[r2SCAN ΔSCF on r2SCAN+rVV10 geometries] OH-terminated α-cristobalite SiO₂(101) bearing 4.9 single Si–OH groups per square nanometer, C atom (in C7H17HfN2O2; bonded to H and 2 O) of the adsorbed product of the step O-Hf(NEtMe)3* + HCOOH → O-Hf(NEtMe)2(O2CH)* + HNEtMe (earlier: Hf(NEtMe)4 binds at O-H and loses NEtMe as HNEtMe), areal coverage of 0.61 per square nanometer (remark: its lab check passed, but had no case like this; the product may have lower forms; less sure, as electrons probably drifted into a level that the hole pulls down): C 1s binding energy (referenced to the vacuum level of the adsorbate-free surface, calibrated to one measured line) = 294.40 eV
[HSE06 ΔSCF on r2SCAN+rVV10 geometries] hydroxylated α-Al2O3(0001), with 15.3 bridging OH per nm², C atom (in a molecule with no bond to the surface; bonded to 3 H and C; one of 2 alike) of intact adsorbed tricarbonyl(2,3-dimethylbutadiene)ruthenium, coverage 0.73 per nm² (remark: its lab check passed, but had no case like this): C 1s binding energy (referenced to the vacuum level of the adsorbate-free surface, calibrated to one measured line) = 289.26 eV
[HSE06 ΔSCF on r2SCAN+rVV10 geometries] hydroxylated m-HfO₂(-111) with terminal and bridging OH coverages of 2.3 and 2.3 nm⁻², C atom (bonded to N and 3 C) of intact adsorbed tBuNH2, areal coverage of 0.76 per square nanometer (remark: its lab check passed, but had no case like this): C 1s binding energy (referenced to the vacuum level of the adsorbate-free surface, calibrated to one measured line) = 291.36 eV